We ran PBEsol on the band of the O-H stretch of OH bonded to Hf and Si (one mode per cell) at the reacting site after the step O-H* + HfCp(NMe2)3 → O-Hf(NMe2)3* + CpH on α-cristobalite SiO2(101) with 4.9 single silanols per nm² (1.6 nm² cell) (remark: not checked against measurements; the product may have lower forms; rough, from few k-points) and found that its in-plane IR intensity per cell (x + y) is 170 km/mol.